First-principles data

* ordered HfGe₀.₅Si₀.₅O₄ (Pmmm, No. 47): DFT (LDA) reciprocal of the direction-averaged inverse hole effective mass 2.070 m0